Calculated properties

Formula, Case, Functional, Remark, Result
interstitial hydrogen near the interface of a pseudomorphic Si0.5Ge0.5 layer on Si(001), "6.8 Å into the Si from interface 1, bonded to 2 Si at charge +1, bonded to 1 Si at charge -1", r2SCAN, one site in one model; the same calculation in HSE06 missed its lab check, energy of the +1/-1 transition level relative to the valence-band edge of Si0.5Ge0.5 0.07 eV
Ge dangling bond bonded to two Si atoms and one Ge atom near the interface between SiO2 and fully relaxed Si0.5Ge0.5(001), 0.5 Å into the Si0.5Ge0.5 from interface 2, HSE06, one site in one model; one charge is only metastable; this method failed its lab check on Si and SiC, energy of the +1/0 transition level relative to the valence-band edge of Si0.5Ge0.5 -0.48 eV